Simulation summary

BaSr2Ge4 (space group Immm) was studied in r²SCAN, where its Ba 5p orbital occupancy per atom equals 6.0, its band center ε_5p − EF of occupied Ba states equals -13.89 eV, its Ge 4s orbital occupancy per atom equals 1.5, its band center ε_4s − EF of occupied Ge states equals -8.50 eV, its Ge 4p orbital occupancy per atom equals 3.3 and its band center ε_4p − EF of occupied Ge states equals -2.58 eV.
CaScIn (space group Pnma, no. 62) was studied in r²SCAN, where its −ε′/ε″ (633 nm) equals 0.17, its solar absorptance of an opaque sample equals 43 %, its T_vis of a 10 nm film equals 29 %, its spectral extent of optical hyperbolicity equals 0.00 eV and its avg. Im ε_inter for λ from 800 to 2500 nm equals 33.
Li2AgSnF8 (space group Cmmm, no. 65) was studied in r2SCAN shifted to the HSE06 gap, where its calculated absorption onset energy minus bandgap equals 0.02 eV, its E_onset (direct absorption, α = 10/μm) equals 3.08 eV, its α at 589 nm (direct transitions only) equals 0.00 per μm and its theoretical maximum power conversion efficiency of a 0.5 μm thick solar cell from direct absorption equals 1.5 %.
Pt3Sn2Ge2 (space group C2/m, no. 12) was studied in r²SCAN, where its average Pt Bader charge equals -0.92 e, its average Sn Bader charge equals 0.70 e and its average Ge Bader charge equals 0.68 e.
Within r2SCAN+rVV10, Ba8Pt3Cu (space group R-3m, no. 166) is found to have a bulk modulus B of 14 GPa.
BaCuTe2Se4 (space group I-42m, no. 121) was studied in r2SCAN+rVV10, where its bare Drude plasma energy equals 3.86 eV, its lowest unscreened intraband plasma energy over electric-field directions equals 1.33 eV, its lowest bulk plasmon energy equals 14.42 eV, its −ε′/ε″ (633 nm) equals 0.02, its solar absorptance of an opaque sample equals 54 % and its T_vis of a 10 nm film equals 55 %.
Within r²SCAN, TmNi2Al3 (space group P6/mmm, no. 191) is found to have a shear elastic modulus of 81.5 GPa, a Young modulus of 202 GPa, a Poisson's ratio ν of 0.24, a density of 6.62 g/cm³, a modulus of hydrostatic compression of 127 GPa and a Ranganathan–Ostoja-Starzewski anisotropy index of 0.05.
CsSr2AtO6 (space group R3, no. 146) was studied in HSE06, where its calculated min. direct gap equals 2.90 eV, its calculated band gap with SOC equals 2.89 eV and its calculated smallest same-k valence-to-conduction gap with SOC equals 2.95 eV.